Computed values

DD-PBE0 on r2SCAN geometries run on single Ti atom inserted into an amorphous SiN:H network with 20 at.% H, charge +1, mean over cells (remark: not checked against measurements; the glass is a bond-switching model; charge or spin leaves the guest in some cells; a lower path may be missing) finished: E_m (10 Å, from lowest-energy site) = 3.60 eV
r2SCAN+rVV10 run on amorphous SiO2 bearing 1.4 free OH groups per nm², top Si atom (originally bonded to 4 O) carrying 4 CF3COO (the surface has 4 H on its O atoms), 1.45 nm² cell (remark: a state is an ion pair, not a neutral adsorbed molecule; a state may be metastable; another Si also takes a fifth neighbour, which the equation doesn't show; crowded by its periodic images; one patch of a glass that a learned potential made; the site is in a strained three-membered ring; the surface is metastable, as it has a lower form) finished: number of remaining Si–surface bonds = 0
DFT (r2SCAN) run on amorphous indium-gallium oxide (2:1 In:Ga), O atom (bonded to 3 In and 1 Ga; 3.78 Å from the defect) at an O vacancy holding one H (charge +1; as H on metal; the missing O was bonded to 4 In; nearest metals In at 2.0 Å, In at 2.2 Å, In at 2.3 Å, In at 2.6 Å and In at 3.6 Å) (remark: not checked against measurements; a learned potential made the glass; without the cell's charged background, about 0.2 eV higher per unit of positive charge; with the core hole its sign may differ) finished: initial-state O 1s core-level binding energy shift relative to the O average in the defect-free film = 0.16 eV, initial-state O 1s core-level shift (CLS) from the same atom's binding energy in the pristine structure = 0.08 eV
DFT (r2SCAN) run on amorphous indium-zinc oxide (1:2 In:Zn), 84 O atoms, defect-free, quenched sample 3 (remark: not checked against measurements; a learned potential made the glass) finished: initial-state O 1s XPS shift (std. dev. over atoms) = 0.28 eV, minimum minus mean O 1s binding energy in the initial-state approximation = -0.85 eV, highest initial-state O 1s binding energy minus the mean for the same atoms = 0.63 eV
hybrid DFT (HSE06) run on amorphous Al2O3/amorphous InGaZnO4 heterostructure, added N atom (bonded to 1 H at 1.03 Å, 1 Ga at 1.92 Å, 1 Zn at 2.02 Å and 2 Al at 2.08 to 2.20 Å; 0.3 Å into the amorphous InGaZnO4 from the interface) at N on O's site with added H (charge 0; 0.7 Å into the amorphous InGaZnO4 from the interface) in a stack (remark: one small model of the interface; includes a wider rearrangement of the stack) finished: ground-state intrinsic atomic orbital charge q_IAO of N = -1.08 e
HSE06 on r2SCAN geometries run on Mn-doped SiGe (F-43m, 6.25% of Si sites substituted, 1.5×10²¹ cm⁻³), ordered alloy, periodic array of neutral dopants, at the undoped r2SCAN lattice, no spin-orbit coupling (remark: not checked against measurements) finished: calculated band gap of the pristine host = 1.091 eV
r2SCAN+rVV10 run on alpha-bismuth telluride, Bi-site P finished: net atomic charge of P from Bader analysis, defect charge state 0 = -0.05 e
ωB97X-D3(BJ) run on the gas-phase ligand exchange Sc(acac)3 + AlH3 → ScH(acac)2 + AlH2(acac), acac: acetylacetonate finished: entropy change of the reaction at 298 K and 1 bar = 24.9 J/(mol K), reaction zero-point energy change ΔE_ZPE = 6.4 kJ/mol
CCSD(T)//ωB97X-D3(BJ) run on gas-phase dissociative electron attachment e⁻ + GeMe3Et → GeMe2Et + CH3⁻ (remark: not checked against measurements) finished: thermodynamic threshold energy at 0 K = 3.43 eV
ωB97M-V//ωB97X-D3(BJ) run on gas-phase protolysis WH2Cp2 + (CH3)3CNH2 → WH((CH3)3CNH)Cp2 + H2 (remark: this method missed its lab check on activation energies) finished: ΔH‡ (298 K, singlet path, vs. separated reactants) = 267.6 kJ/mol
rev-vdW-DF2 run on elementary step Al(Me-amd)(CH3)* → Al(CH3)* + Me-amd* on the Al-terminated NiAl(100) surface, Me-amd: N,N'-dimethylacetamidinate (remark: this method missed its lab check) finished: activation energy from the adsorbed reactant = 0.70 eV
PBEsol on HSE06 geometries run on diamond-cubic germanium (Fd-3m), interstitial Co, at the measured lattice, charge +1, spin 1, about Td symmetry, nucleus: Co with 10 Ge at 2.52 to 2.85 Å, part of the defect and with the most spin (remark: not checked against measurements) finished: ⁵⁹Co NQCC = 0.00 MHz
DFT (r2SCAN) run on Pca2₁ HfO2 with an uncompensated oxygen-vacancy concentration of 3.12% of the O sublattice, (001) film at -2% biaxial strain, Hf32O62 cell, uniform polarization reversal with the polar and spacer layers swapping roles (remark: the same calculation in r2SCAN+rVV10 missed its lab check; real films switch at far lower fields) finished: intrinsic switching field from the maximum slope of the energy path, forward = 19.6 MV/cm, theoretical intrinsic coercivity from the steepest slope of the polarization-reversal path, backward = 16.2 MV/cm
DFT (r2SCAN) run on antipolar orthorhombic (Pbca) ZrO2 with Al on 6.25% of the cation sites and V on 6.25% of the cation sites, stress-free, one quasi-random Zr28Al2V2O64 cell (remark: not checked against measurements) finished: calculated band-gap energy (counting any defect levels) = 1.99 eV
DFT (r2SCAN) run on fluorine substituting for oxygen in amorphous indium gallium zinc oxide (In:Ga:Zn = 2:1:3), at an O site originally bonded to In at 2.05 Å, Zn at 2.16 Å, In at 2.28 Å, In at 2.29 Å (remark: a learned potential made the glass; not checked against measurements; one site in one model) finished: Fermi level, counted upwards from the conduction band minimum, at which the ion takes two electrons and parts into a neutral O vacancy and a distant ion (charge +1) = 0.92 eV
PBEsol on rescaled r2SCAN geometries run on cubic tantalum carbide (Fm-3m), freestanding (100) thin film (t = 1.79 nm), 8 atomic layers finished: DOS at E_F = 0.336 states/(eV atom)
HSE06 ΔSCF run on fully strained Al0.25Ga0.75N epilayer on GaN(0001), N atom (bonded to 1 Al at 1.90 Å and 3 Ga at 1.95 to 2.00 Å; 3.1 Å from the defect's centre; 1.6 Å into the Al0.25Ga0.75N from the interface at the N face (000-1) of GaN) at an N vacancy (charge 0; spin moment 1 μB; 1.6 Å into the Al0.25Ga0.75N from the interface at the N face (000-1) of GaN) in a stack (remark: atoms' shifts narrowly missed their lab check; one small model of the interface; the alloy is an ordered stand-in; the mean of any spin-split line) finished: N 1s CLS vs. the same atom with the defect absent = 0.00 eV
DFT (r2SCAN) run on amorphous Ga-Zn oxide (Ga:Zn = 2:1), O atom (bonded to 2 Ga and 1 Zn; 2.91 Å from the defect) at an O vacancy holding one H (charge -1; as H on metal; the missing O was bonded to 2 Ga and 2 Zn; nearest metals Ga at 1.8 Å, Zn at 2.1 Å, Zn at 2.1 Å, Ga at 2.4 Å and Ga at 3.3 Å) (remark: such values missed their lab check; a learned potential made the glass; metals trap two of the electrons; includes a lasting rearrangement of the glass) finished: ¹⁷O quadrupole coupling constant (C_Q) = 5.80 MHz, electric field gradient asymmetry parameter = 0.52
harmonic transition-state theory on optB88-vdW//rev-vdW-DF2 run on SiHCl3(a) → SiHCl2(a) + Cl(a) on Si-terminated Mo3Si(110) predosed to a coverage of 5.9 I atoms/nm², 1.35 nm² cell (remark: the same calculation in rev-vdW-DF2 missed its lab check on clean surfaces' barriers; the layer rearranges into a higher form than its reference, and a lower one may exist; only an estimate, as no saddle converged) finished: 200 °C forward rate constant, log10(k/s⁻¹) = -10.6, 300 °C forward rate constant, log10(k/s⁻¹) = -6.8, 400 °C forward rate constant, log10(k/s⁻¹) = -4.1, log10 of the probability of reaction per impinging gas molecule at 300 °C, provided the layer does not block it = -19.5
DD-PBE0 on HSE06 geometries run on h-boron nitride, pair made of B-site Mg and N-site O, at the measured lattice, charge -1, spin 1/2, about Cs symmetry, nucleus: Mg with 3 N at 1.92 to 2.29 Å and 1 O at 2.01 Å, part of the defect, 2.39 Å from the atom with the most spin (remark: the isotropic part lacks core polarization) finished: isotropic HFCC of magnesium-25 = -50.2 MHz, anisotropic ²⁵Mg hyperfine coupling constant b (A∥ = a + 2b) = -4.00 MHz
PBEsol ΔSCF on r2SCAN geometries run on monoclinic hafnium oxide, pair made of O-site F and Hf-site Lu, charge 0, on the O site with 3 Hf at 2.04 to 2.14 Å, atom: Hf with 6 O at 2.03 to 2.22 Å and 1 F at 2.11 Å, 2.1 Å from the defect (remark: such values missed their lab check, which had only other elements; the frozen core may make Hf's shifts 10 to 20% too large) finished: ΔE_B(Hf 4f) relative to the perfect crystal = 0.27 eV
transition-state theory on RPBE with PBEsol's prefactor run on isolated Na adatom on Rh(110) (remark: the same calculation in r2SCAN+rVV10 missed its lab check on barriers; only a scale, as the barrier is under 3 kT) finished: adatom hop rate per path along the easy diffusion direction at 250 °C = 2e+11 s⁻¹, adatom hop rate per path along the easy diffusion direction at 400 °C = 3.2e+11 s⁻¹
transition-state theory with Eckart tunneling on PW6B95-D3(BJ)//ωB97X-D3(BJ) run on gas-phase silylation reaction ScCl3 + Si2Cl6 → Sc(SiCl3)Cl2 + SiCl4 (remark: not checked against measurements) finished: log10 rate constant (cm3 molecule-1 s-1, 100 °C, high-P limit) = -23.3, log10 rate constant (cm3 molecule-1 s-1, 200 °C, high-P limit) = -21.7, log10 rate constant (cm3 molecule-1 s-1, 300 °C, high-P limit) = -20.5, log10 rate constant (cm3 molecule-1 s-1, 400 °C, high-P limit) = -19.7
DFT (r2SCAN) run on θ-alumina (C2/m), Ta interstitial migration, path: the lowest for long-range travel along one line, charge +2 (remark: a rival form or path lies close; the supercell may bias an open shell's anisotropy; not checked against measurements) finished: lowest principal value of the elastic dipole difference, saddle point minus orientation-averaged ground state (positive = expansive) = -4.9 eV, ΔP_2 (ΔP_1 ≤ ΔP_2 ≤ ΔP_3), principal values of the saddle-point elastic dipole minus the orientation-averaged ground-state dipole, positive = expansive = 0.2 eV, ΔP_max, largest principal elastic dipole of the transition state after subtracting the orientation-averaged ground-state dipole (positive for dilatation of the crystal) = 4.3 eV
DFT (r2SCAN) run on 2H-WSe2 (P63/mmc), Cl on Se's site next to a vacancy of Se, 2H polytype, at the measured lattice, charge -1, Cs symmetry, atom: the defect's Cl, with 3 W as neighbours finished: Einstein frequency along the stiffest axis (all other atoms fixed) = 282 cm^-1, second-highest vibrational wavenumber from the single-atom partial Hessian (all other atoms frozen) = 275 cm^-1, lowest principal Einstein frequency of the atom with the rest of the lattice held fixed = 272 cm^-1
HSE06 (partly with r2SCAN force constants) + T-matrix and Boltzmann transport run on monoclinic gallium oxide, interstitial As, charge +5, no free-carrier scattering, averaged over directions (remark: the same calculation in r2SCAN missed its lab check on dopants that give free carriers; the defect's scattering is probably a little low) finished: lattice thermal conductivity at 300 K for a defect concentration of 1 × 10¹⁷ cm⁻³ = 16.2 W m⁻¹ K⁻¹, lattice thermal conductivity (LTC) with 1 × 10^18 defects/cm^3 at T = 300 K = 16.1 W m⁻¹ K⁻¹, κ_L at 300 K with 1 × 10¹⁹ defects/cm³ = 14.9 W m⁻¹ K⁻¹, k_ph (300 K, defect conc. 1e20 cm⁻³) = 10.1 W m⁻¹ K⁻¹, phonon thermal conductivity at 300 K and a defect density of 1 × 10²¹ cm⁻³ = 4.98 W m⁻¹ K⁻¹
r2SCAN ΔSCF on r2SCAN+rVV10 geometries run on F-covered anatase TiO2(101) surface with 5.2 nm⁻² terminal and 5.2 nm⁻² bridging F, O atom (in Cl2MoO2; bonded to Mo, and to 2 Ti of the surface) of reacted MoO2Cl2 (turned into Cl2FMoO2 (with F from the slab, on F and Ti)), coverage 0.86 per nm² (remark: not checked against measurements; other products may be lower) finished: ΔBE(O 1s) vs. O bonded to Mo in MoO2Cl2(g) = -0.92 eV, initial-state contribution to the O 1s core-level shift relative to O bonded to Mo in gas-phase MoO2Cl2 = 0.82 eV, O 1s BE shift due to final-state effects, referenced to O bound to Mo in MoO2Cl2 vapor = -1.74 eV
r2SCAN+rVV10//rev-vdW-DF2 run on the reaction H2O* + Cl* → HCl* + OH* on Al/Cu-terminated η2-CuAl(001) (axes b < c < a) (remark: the same calculation in rev-vdW-DF2 missed its lab check; a lower minimum lies just before the saddle) finished: E_act vs. separately adsorbed reactants = 1.13 eV
RPBE run on B migration along the Σ9 (114)[1-10] symmetric tilt GB of bcc Mo (remark: the same calculation in r2SCAN missed its lab check) finished: ΔE_seg (reference: most stable solute site in bulk Mo, negative = segregation favored) = -3.19 eV
DFT (r2SCAN) run on Zr at the (20-21)[1-210] symmetric tilt grain boundary in hcp Ru, most stable site, one solute atom per 0.72 nm² finished: nearest Ru neighbour distance from the Zr solute = 2.73 Å, Zr solute charge from Bader analysis = 1.62 e, site volume of the Zr solute from Voronoi tessellation = 15.6 Å^3
DFT (r2SCAN) run on (100)-oriented Si slab with a 2×1 reconstruction and every dimer atom singly terminated by Br, one impact of a neutral 25 eV Cl atom, incident along the normal, on a line that passes 0.93 Å from Br 2.1 Å above the top and 0.70 Å from Si at the top, slab at 0 K (remark: not checked against measurements; one trajectory, not a mean) finished: lasting energy change of the relaxed slab holding the Cl and whatever left it, at rest, relative to the untouched slab and the free projectile = 3.10 eV
RPBE//r2SCAN+rVV10 run on zinc-blende ZnS(110), with one H2S for each top Zn, a third of them split into SH and H, etch step *Zn + *SH + HF(g) + HF(g) → *Zn-F + HF(g) + H2S(g) (HF turning SH into H2S, with a second HF as the proton's relay), 1.22 nm² cell (remark: not checked against measurements; the reference surface relaxed to a lower form) finished: co-adsorption energy of both molecules before reaction (negative if bound) = -0.44 eV, best-site net reaction energy including product desorption, relative to the separated reactants = -0.04 eV